Computed values

crystal; symmetry; case; theory; result
Ce₂N₂BrCl; No. 99; -; DFT-r2SCAN; cell volume per atom 19.8 Å^3/atom
In₂Pt; No. 225; (111) surface; r²SCAN+rVV10; work function Φ 4.27 eV